DFT results

Q: What does r2SCAN give for a Ti3N(11-23) slab [R-3c, no. 167] (terminated by 2 Ti, with Ti beneath)?
A: The work function is 4.09 eV.

Q: What does r2SCAN give for an InCo2Zr2(110) slab [P4/mbm, no. 127] (terminated by 2 In, with Zr beneath)?
A: The work function is 4.49 eV.

Task: estimate the r2SCAN result for a Ga3Ti5(10-11) slab [P6_3/mcm, no. 193] (Ga-terminated, with Ti and Ti beneath).
Answer: work function 4.16 eV

Task: estimate the r2SCAN result for a Cu7Ge(110) slab [Fm-3m, no. 225] (terminated by half a layer of Cu, with Cu3Ge beneath).
Answer: work function 4.43 eV

Task: estimate the r2SCAN result for an Al16Rh7Ti6(100) slab [Fm-3m, no. 225] (terminated by half a layer of Rh, with Ti beneath).
Answer: work function 4.15 eV

Task: estimate the r2SCAN result for a FeAg3F8(100) slab [P1, no. 1] (terminated by 4 F, with Ag2Fe beneath).
Answer: work function 8.33 eV

Task: estimate the r²SCAN+rVV10 result for the (112) surface of Ag2GaSbTe4 [Fmm2] (ending in Te over Sb).
Answer: work function 5.09 eV

Q: What does r2SCAN give for an Ag3RuSc2(001) slab [P4/mmm, no. 123] (Ag-terminated, with Ag and Sc beneath)?
A: The work function is 3.77 eV.

Q: What does r2SCAN give for an orthorhombic NbEuO3(101) slab (O-terminated, with Nb2O2 beneath)?
A: The work function is 1.90 eV.

Q: What does r2SCAN give for an antiperovskite tetracobalt nitride(110) slab (terminated by 2 Co, with Co2N beneath)?
A: The work function is 4.50 eV.

Q: What does r2SCAN give for a Cu8O7(100) slab [Cm, no. 8] (O-terminated, with 4 Cu beneath)?
A: The work function is 5.14 eV.

Task: estimate the r2SCAN result for a Fe2TmO4(10-14) slab [R-3m, no. 166] (O-terminated, with FeO beneath).
Answer: work function 4.62 eV

Q: What does r2SCAN give for the (11-1) surface of Ba8Ni6N7 [C2/c] (ending in Ni (out of BaNi) over half a plane of Ba, Ba (out of BaNi) and N)?
A: The work function is 2.27 eV.

Task: estimate the r2SCAN result for the (130) surface of chrome carbide (Cr3C2) [Cmcm, no. 63] (Cr-terminated, with C beneath).
Answer: work function 4.65 eV

Q: What does r2SCAN give for a NiMg3Sc4(100) slab [P4/mmm, no. 123] (terminated by half a layer of Sc, with Mg3Ni beneath)?
A: The work function is 3.20 eV.

Q: What does r2SCAN give for the (111) surface of SmTl [Pm-3m] (ending in half a plane of Tl over Sm)?
A: The work function is 3.54 eV.

Task: estimate the r2SCAN result for a Fe5B6(010) slab [Cmmm, no. 65] (terminated by half a layer of Fe, with B beneath).
Answer: work function 4.77 eV

Task: estimate the r2SCAN result for the (10-11) surface of Ta6Fe7 [R-3m] (ending in half a plane of Ta over Ta and Fe).
Answer: work function 4.10 eV

Task: estimate the r2SCAN result for an A15 AuNb3(211) slab (Nb-terminated, with NbAu beneath).
Answer: work function 4.04 eV

Q: What does r2SCAN give for a NiSi3P2(-112) slab [P1, no. 1] (SiP-terminated, with P beneath)?
A: The work function is 5.33 eV.

Q: What does r2SCAN give for a Pd2B(110) slab [Pnnm, no. 58] (Pd-terminated, with Pd and 2 B beneath)?
A: The work function is 4.34 eV.

Task: estimate the r2SCAN result for a Sn3PdBa(112) slab [I4mm, no. 107] (Sn-terminated, with BaSn2 beneath).
Answer: work function 3.76 eV

Task: estimate the r2SCAN result for an Y10Ge3Sb3(0001) slab [P-62m, no. 189] (terminated by half a layer of Y, with Y3Sb3 beneath).
Answer: work function 2.25 eV

Q: What does r2SCAN give for a Fe6ZrP4(10-10) slab [P-6m2, no. 187] (Fe-terminated, with 2 Fe beneath)?
A: The work function is 4.23 eV.